DFT results

| crystal | system | method | atomic spin population (Voronoi partitioning) [electrons] |
|---|---|---|---|
| elemental silicon | defect pair of substitutional B and the Cr interstitial, charge +1, spin 2, about Cs symmetry, nucleus: Si with 1 B at 2.09 Å and 3 Si at 2.39 Å, 4.32 Å from the atom with the most spin | PBEsol on HSE06 geometries | 0.015 |